DFT results

DFT (r2SCAN) gives a (11-20)-oriented Sc2CSe surface [R3m, #160] (7.6 Å slab) an IP of 4.0 eV.